First-principles data

bare W(100), one impact of a neutral 8 eV He atom, incident along the normal, on a line that passes 1.18 Å from W at the top and 1.37 Å from W 1.5 Å below the top, slab at 0 K, at the moment of the greatest force on the projectile; r2SCAN+rVV10 on r2SCAN geometries (remark: not checked against measurements; one trajectory, not a mean); system potential energy measured from that of the unperturbed target and the free projectile 6.50 eV